DFT results

1. Ba8 O1 S7 (space group P-3m1): HSE06 enthalpy of mixing ΔH<sub>mix</sub> from the P63/mmc end members BaO and BaS 56.94 meV per atom